DFT results

BaCdP2Sn (R-3m) by a search for other structures (r2SCANh, from learned potentials' guesses) => energy above this phase of the most stable alternative polymorph from a structure search -5 meV/atom